Computed values

tetragonal AlCuAg₂ [P4mm, No. 99], Ga at the Al position, on 1 of 8 sublattice sites by DFT (r2SCAN) -> length of lattice vector a 2.983 angstrom, c 6.804 angstrom, ⟨d_NN⟩ (dopant site, 13-fold coordination) 2.777 angstrom, change in average atomic volume 0.123 %
triclinic W₂Se₃Te [P1, No. 1], S at the Se position (site 5 of 6), on 1 of 12 sublattice sites by r2SCAN+D3(BJ) -> length of lattice vector a 3.347 angstrom, b 5.787 angstrom, c 13.82 angstrom, ⟨d_NN⟩ (dopant site, 3-fold coordination) 2.415 angstrom, change in average atomic volume -0.809 %
CsCl-type AlIr, Au at the Ir position, on 1 of 16 sublattice sites by DFT (r2SCAN) -> length of lattice vector a 3.005 angstrom, ⟨d_NN⟩ (dopant site, 8-fold coordination) 2.630 angstrom, change in average atomic volume 1.207 %
MoO₃-II, Se at the Mo position, Se doping level: 12.5% by r2SCAN+rVV10 -> length of lattice vector a 3.972 angstrom, b 3.586 angstrom, ⟨d_NN⟩ (dopant site, 4-fold coordination) 1.696 angstrom, change in average atomic volume 1.182 %